Simulation summary

- aqueous cleavage of the Zn-O bond of Zn(OH)(H2O)2-OSn(OH)3 (a cluster model of an oxide of In, Ga, Zn or Sn, such as IGZO or ITO) by water, +3 explicit H2O, pure H2O, hydrolysis: ωB97M-V/SMD//B3LYP-D4 (remark: this method missed its lab check; includes the metal's uptake of water; the metal may hold too few waters; forms with a further bridge, which can be much lower, were left out) reactant complex (RC) electronic energy relative to infinitely separated reactants -161.3 kJ mol⁻¹
- an As dangling bond (backed by two Ga and one In) with added OH near the interface of Al2O3 on In0.5Ga0.5As(110), 0.6 Å into the In0.5Ga0.5As from interface 1, the upper (110) face of In0.5Ga0.5As against Al2O3: hybrid DFT (HSE06) (remark: one site in one model; a lower structure may be missing; the passivant doesn't stay bonded at the defect; the defect moves or rebonds away from this site; its depth differs with its charge; this method missed its lab check) trap energy E_T − E_V for the -1/-2 transition, with respect to the In0.5Ga0.5As valence band 0.11 eV
- HfSiO4 in I41/amd, N on O's site next to P on Si's site, charge -1, spin 1/2, about C1 symmetry: PBEsol on HSE06 geometries (remark: this charge is never the stable one; not a gapped ground state in this method) total net spin on hafnium atoms 0.70 electrons, total net spin on nitrogen atoms 0.00 electrons, total net spin on oxygen atoms 0.25 electrons, total net spin on phosphorus atoms 0.01 electrons, total net spin on silicon atoms 0.03 electrons
- aqueous H2O2 etching of the Hf-O bond in a Hf(OH)3-OTi(OH)3 cluster modelling doped or mixed HfO2 (O-O bond of H2O2 not broken), extra explicit waters: 3, etchant: 1 M, path: new group binds to the metal first: ωB97M-V/SMD//B3LYP-D4 (remark: this method missed its lab check; the metal has fewer neighbors than in many solids, so may react far more easily than its film; the metal may hold too few waters; ωB97M-V's barriers on metals are below measured ones; forms with a further bridge, which can be much lower, were left out) in vacuo electronic energy contribution to the free energy of activation at 25 °C 37.5 kJ mol⁻¹, continuum solvation contribution to ΔG‡ at 25 °C 26.0 kJ mol⁻¹, zero-point vibrational energy (ZPVE) contribution to the Gibbs energy of activation at 25 °C -6.9 kJ mol⁻¹, thermal enthalpy term in the activation free energy at 25 °C -2.1 kJ mol⁻¹, -TΔS term in the Gibbs free energy barrier at 25 °C 3.2 kJ mol⁻¹